First-principles data

ωB97X-D3(BJ) gives the oxidative addition reaction Pt(CH3)2(CO)2 + CH4 → PtH(CH3)3(CO)2 in the gas phase (remark: the path may end in a higher isomer of the product) a C-H distance (broken bond, in the product) of 3.78 Å, a C-H Mayer bond order (broken bond, in the product) of 0.14, a Pt-C distance (new bond in the product) of 2.16 Å, a Pt-C Mayer bond order (new bond in the product) of 0.74, a Pt-H distance (new bond in the product) of 1.63 Å and a Pt-H Mayer bond order (new bond in the product) of 0.76.
ωB97X-D3(BJ) gives the transition state of the gas-phase abstraction Cu(dmap)2 + OH → Cu(CH3N(CH3)CHCH(CH3)O)(dmap) + H2O (singlet path; dmap: 1-dimethylamino-2-propoxide) (remark: spin-contaminated) a C-H distance (breaking bond) of 1.22 Å, a C-H Mayer bond order (breaking bond) of 0.65, a O-H distance (forming bond) of 1.36 Å and a O-H Mayer bond order (forming bond) of 0.35.
ωB97X-D3(BJ) predicts that the abstraction Al(C2H5)3(g) + O(g) → Al(C2H4)(C2H5)2(g) + OH(g) has a C-H distance (reacting bond in the first reactant) of 1.10 Å, a C-H Mayer bond order (reacting bond in the first reactant) of 0.96, a Hirshfeld charge on the Al in the first reactant of 0.57 e and a Hirshfeld charge on the C at the reaction site in the first reactant of -0.12 e.
ωB97X-D3(BJ) gives the Si(OCH3)4 + CH3 → Si(OCH2)(OCH3)3 + CH4 TS (abstraction, gas phase) (on the doublet potential energy surface) a C-H distance (breaking bond) of 1.31 Å, a C-H Mayer bond order (breaking bond) of 0.57, a C-H distance (forming bond) of 1.40 Å and a C-H Mayer bond order (forming bond) of 0.50.